DFT results

[r2SCAN on HSE06 geometries] 4H-carborundum, Al atom occupying a Si lattice site neighboring a Be atom occupying a Si lattice site, 4H polytype, charge -1, spin 1, on the hexagonal site of Si and the hexagonal site of Si, about C1 symmetry, nucleus: Be with 3 C at 1.78 to 1.90 Å, part of the defect, 2.19 Å from the atom with the most spin (remark: the ground state is unsure): isotropic hyperfine coupling constant for ⁹Be = 4.63 MHz, ⁹Be anisotropic hyperfine parameter b (A∥ = a + 2b) = 0.66 MHz, spin-up minus spin-down electron count in the atom's Voronoi cell = 0.097 electrons